Computed values

CoPt2Si6 (space group Immm)
functional: MACE-MPA-0 (machine-learned potential)
B_0: 150 GPa

MgCd2 (space group Fd-3m)
functional: r²SCAN
B_0: 57 GPa

ZnSe (space group I-4m2), in the unit cell of MnSe
functional: GGA-PBE
B_0: 48 GPa
measured: unstrained ZnSe (zincblende, F-43m): bulk modulus 62.4 GPa

AlMn (space group Pm-3m)
functional: SevenNet-l3i5 (machine-learned potential)
remark: doubtful: the cell is unstable against strain in DFT
B_0: 112 GPa

wurtzite HgTe (space group P63mc)
functional: r²SCAN
B_0: 40 GPa
measured: HgTe (F-43m): bulk modulus 47.59 GPa

NaTl3 (space group Pm-3m)
functional: MACE-MPA-0 (machine-learned potential)
B_0: 21 GPa

CaSrBi (space group Imm2)
functional: PET-MAD-S 1.6 (machine-learned potential)
B_0: 29 GPa

CuAu-ordered In0.5Ga0.5Sb
functional: PET-OMat-S (machine-learned potential)
B_0: 39 GPa